BaIrO6Pd [#149], (11-20) surface plane, 10.5 Å thick film by HSE06 (remark: doubtful: it includes the strain energy of another functional's geometry) → surface energy per unit area 1.07 J/m^2
TlNiO3 [Pnma], (100) surface, 8.0 Å film by PBEsol → magnetization M 0.08 μB per atom
orthorhombic PdSi, substitutional Ge impurity at the Pd site, substitution level 1/16 by PBEsol → N(E) within ~0.4 eV of EF 0.325 states/eV per atom
GeLi2Se4Zr [#10], substitutional P impurity at the Se site (next to 2 Ge, 3 Li and 1 Zr), doped with 25% phosphorus by r2SCAN → a-axis lattice constant 6.738 Å, b-axis lattice constant 3.756 Å, length of lattice vector c 6.763 Å, average of the 6 shortest interatomic distances from the doping site 2.697 Å, ΔV/V (per-atom volumes) -4.007 %